gas-phase dissociative ionization e⁻ + ZnEtBr → ZnBr + C2H5⁺ + 2 e⁻ by ωB97M-V//ωB97X-D3(BJ) (remark: not checked against measurements) -> reaction threshold energy from thermochemistry at 0 K 10.89 eV
fluorinated ZnO(10$\bar{1}$0) in the wurtzite structure, 11.9×10¹⁴ F/cm², reaction Zn* + F* + H2(g) → ZnH* + HF(g) at a top Zn atom (originally bonded to 4 F and 1 O), surface area of 1.34 nm² per cell by ωB97M-V//r2SCAN+rVV10 (remark: not checked against measurements; a state may be metastable; the surface is metastable, as it has a lower form) -> reaction energy of the ligand uptake step 1.02 eV
α-cristobalite SiO2(101) with 4.9 F per nm², band of the Si-F stretch of F bonded to Si (mixed with the motion of the slab's own bonds; 8 modes per cell), in-plane cell area of 1.6 nm² by DFT-PBEsol (remark: such values missed their lab check in r2SCAN+rVV10) -> harmonic band position averaged over modes with intensities as weights 957 cm-1
gas-phase oxidative addition Ir(C2H4)Cp + SiH2Cl2 → IrH(SiHCl2)(C2H4)Cp by ωB97X-D3(BJ) -> Hirshfeld (stockholder) charge of iridium in the product 0.11 e
splitting of CH$_2$CH* into CH$_2$* and CH* on the RuAl(100) surface with aluminum as the outermost layer by harmonic transition-state theory on RPBE//rev-vdW-DF2 -> log10 of the rate constant of the forward reaction in s⁻¹ at 200 °C -11.0, log10 of the rate constant of the forward reaction in s⁻¹ at 300 °C -7.0, log10 of the rate constant of the forward reaction in s⁻¹ at 400 °C -4.2, log10(k$_{rev}$/s⁻¹) at 300 °C, per site at unit coverages 0.4
deprotonation of [FeF$_3$(H$_2$O)$_3$] to [FeF$_3$(OH)(H$_2$O)$_2$]⁻ and H⁺ in aqueous solution by ωB97M-V/SMD//B3LYP-D4 with 12 explicit outer waters (remark: this method missed its lab check; the method's mean absolute error on like measurements is 1.6 log units) -> pK_a at 25 °C 5.1, standard reaction Gibbs energy at 25 °C 29.0 kJ/mol
the gas-phase dissociative ionization e⁻ + ZnPh2 → ZnPh⁺ + Ph + 2 e⁻ by PBE0-D3(BJ)//ωB97X-D3(BJ) (remark: not checked against measurements) -> reaction threshold energy from thermochemistry at 0 K 10.51 eV
C–Ge pair (neutral atoms, isolated), lowest state identified, atoms colliding head-on, vs. initial relative kinetic energy by scalar-relativistic MP2 (remark: not checked against measurements) -> r$_{min}$(E = 1000 eV) 0.3656 Å, r$_{min}$(E = 3000 eV) 0.2228 Å
the reaction RuO3* → RuO2* + O* on Ru(0001) precovered with 9.8 O per nm², 1.02 nm² cell by rev-vdW-DF2 -> transition-state Ru–O bond length for the bond being broken 2.22 Å, modulus of the imaginary harmonic frequency of the transition structure on a rigid slab 219 cm-1, net atomic Bader charges summed over the adsorbate in the transition state -0.88 e, ZPVE correction to the forward barrier height -0.03 eV
reaction of adsorbed N,N'-dimethylacetamidinate with adsorbed H$_2$O to give adsorbed N,N'-dimethylacetamidine and adsorbed OH on Ir(111), HMe-amd: N,N'-dimethylacetamidine, Me-amd: N,N'-dimethylacetamidinate by harmonic transition-state theory on rev-vdW-DF2 (remark: this method missed its lab check on barriers) -> log10 of the forward reaction rate per site in s⁻¹ at unit coverages and 200 °C 6.2, log10 of the forward reaction rate per site in s⁻¹ at unit coverages and 300 °C 6.9, log10 of the forward reaction rate per site in s⁻¹ at unit coverages and 400 °C 7.4
(2×1) phase of H on Si(100) with all dimers doubly occupied (one H per dimer atom), ordered monolayer of the alkene C12H7F17 (Si-H* + R-CH=CH2 → Si-CH2CH2R*, R = 1H,1H,2H,2H-perfluorodecyl) by rev-vdW-DF2 (remark: this kind of calculation missed its lab check) -> grafting density σ with the lower energy per molecule (tested at 2.26 and 3.38) 3.38 molecules/nm²
wurtzite GaN doped with 16.7% B on the cation sites, (0001) thin film under -2% biaxial strain, one quasirandom Ga$_{40}$B$_8$N$_{48}$ supercell by r2SCAN+rVV10 -> ECN(Ga) 4.0, mean bond length around Ga 1.915 Å, ECN(B) 3.8, mean bond length around B 1.605 Å, ECN(N) 3.3, mean bond length around N 1.808 Å
HCl on Si-terminated tetragonal WSi$_2$(112) by rev-vdW-DF2 (remark: this method missed its lab check on binding energies) -> adsorption free energy in the harmonic approximation at 200 °C and 10 Pa 0.69 eV, adsorption free energy in the harmonic approximation at 300 °C and 10 Pa 0.89 eV, adsorption free energy in the harmonic approximation at 400 °C and 10 Pa 1.08 eV
rutile-type TiO$_2$ with 1 Ca and 2 Ta substituted on the Ti sublattice per 8-formula-unit cell, lowest-energy configuration found, relaxed to zero stress, space group Cm by DD-PBE0 on r2SCAN+rVV10 geometries (remark: not checked against measurements) -> calculated VBM–CBM gap 3.54 eV
dissociation of SnF$_3$I into SnF$_2$I and F in the gas phase by B2GP-PLYP-D3(BJ)//ωB97X-D3(BJ) (remark: not checked against measurements) -> D_0 4.47 eV
zinc-blende AlAs [F-43m], H on As's site, charge +2, H relaxed off the site by DFT-HSE06 -> H–Al distance for the 2 nearest Al atoms among the neighbors of H and of its initial site 1.93 Å, spring constant for stretching between hydrogen and each of the 2 closest aluminum atoms adjacent to it or to its initial position 0.1 eV/Å², hydrogen–aluminum separation for the 3rd to 4th closest Al atoms in the combined coordination environment of H and its starting site 3.66 Å, radial force constant for the 3rd to 4th shortest H–Al contacts (counting Al atoms neighbouring H or its unrelaxed site) -0.2 eV/Å²
amorphous In-Ga-Zn-O (In:Ga:Zn = 2:1:2), O atom (bonded to 1 In and 3 Ga; 2.77 Å from the defect) at an O vacancy holding two H (charge +2; as one H on metal and a hydroxyl; the missing O was bonded to 2 In, 1 Ga and 1 Zn; nearest metals Zn at 1.9 Å, In at 2.2 Å, Ga at 2.4 Å, In at 2.6 Å and Zn at 3.2 Å) by HSE06 on r2SCAN geometries (remark: such values missed their lab check; a learned potential made the glass) -> ¹⁷O quadrupolar coupling constant C_Q 1.68 MHz
SiHCl3 adsorbed on Si0.5Ge0.5(100)-(2×1), with one Cl on each dimer atom, coverage 0.82 per nm², intact by r2SCAN+rVV10 (remark: one random arrangement of the alloy) -> net charge of the adsorbed species by Bader partitioning 0.00 e, vacuum energy level shift on adsorption 0.23 eV
gas-phase dissociation MoCpBr2⁺ → MoBr2 + Cp⁺ by ωB97M-V//ωB97X-D3(BJ) (remark: not checked against measurements) -> energy of dissociation at 0 K 4.83 eV
amorphous In-Ga-Zn-O (In:Ga:Zn = 4:1:1), O atom (bonded to 2 In and 1 Ga; to 2 In, 1 Ga and 1 Zn without the defect; 2.84 Å from the defect) at an O vacancy holding one H (charge +1; as H on metal; the missing O was bonded to 1 In and 2 Ga; nearest metals Ga at 1.8 Å, In at 2.3 Å, Ga at 2.7 Å, In at 3.6 Å and In at 3.6 Å) by DFT-r2SCAN (remark: not checked against measurements; a learned potential made the glass; without the cell's charged background, about 0.2 eV higher per unit of positive charge; with the core hole its sign may differ) -> O 1s binding energy shift in the initial-state approximation, relative to the O mean in the pristine film -0.30 eV, initial-state oxygen 1s core-electron binding energy minus that of the same atom without the defect -0.19 eV
SiO2 on Si(001) (model 3), added F atom (bonded to 1 Si at 1.61 Å; 0.1 Å into the Si from the interface) at a Si dangling bond (backed by three Si, a centre of the Pb family) with added F (charge 0; 0.5 Å into the Si from the interface) in a stack by HSE06 ΔSCF (remark: atoms' shifts narrowly missed their lab check; one small model of the interface) -> F 1s core-level binding energy referenced to the Si VBM, calibrated against one measured line 684.90 eV
amorphous InGaZnO$_4$ with a low mass density of 5.53 g cm⁻³, In atom (bonded to 6 O at 2.11 to 2.32 Å) (the lower in coupling of 2 such), undefected host, quenched structure no. 5 by LAK on r2SCAN geometries (remark: such values missed their lab check, which had only other elements; a learned potential made the glass) -> ¹¹⁵In nuclear quadrupole coupling constant (C_Q) -217 MHz
AlN(10-10), with one OH on each top Al and one H on each top N, after adsorbing 6.5 HF per nm², reaction HF(g) → HF(surface, split or whole), surface area of 0.93 nm² per cell by r2SCAN+rVV10 (remark: not checked against measurements; a rebuilt layer, which a real surface needn't reach; the starting surface has a lower form) -> mean ΔE$_{rxn}$ from zero up to this coverage -2.16 eV, incremental reaction energy, averaged from 4.3 per nm² up to this coverage -1.76 eV
Cl on S's site beside a vacancy of S across the layer in free-standing monolayer 2H-WS2 by dielectric-dependent range-separated hybrid r2SCAN (remark: such values missed their lab check) -> transition level ε(+/0) measured from the VBM 1.22 eV, donor ionization energy (+/0) 1.71 eV, vacuum-aligned ε(+1/0) -5.21 eV, acceptor ionization energy (0/-) 2.40 eV, transition level ε(0/-) measured down from the CBM 0.52 eV, vacuum-aligned ε(0/-1) -4.03 eV